Computed values

r²SCAN run on beta-PtZr finished: density ρ = 12.74 g/cm^3, energy relative to competing phases = 231 meV atom⁻¹, atomisation energy per atom = 6.66 eV per atom, density of states at the Fermi level = 0.94 per eV per atom
r²SCAN run on NbO4Ru [No. 65] finished: density ρ = 6.33 g/cm^3, energy relative to competing phases = 97 meV atom⁻¹, atomisation energy per atom = 6.05 eV per atom, density of states at the Fermi level = 0.30 per eV per atom
r²SCAN run on OTi4Zn2 [No. 12] finished: density ρ = 5.67 g/cm^3, energy relative to competing phases = 41 meV atom⁻¹, atomisation energy per atom = 4.46 eV per atom, density of states at the Fermi level = 0.74 per eV per atom
r²SCAN run on Be2Ni [No. 70] finished: density ρ = 5.00 g/cm^3, energy relative to competing phases = 19 meV atom⁻¹, atomisation energy per atom = 4.42 eV per atom, density of states at the Fermi level = 0.24 per eV per atom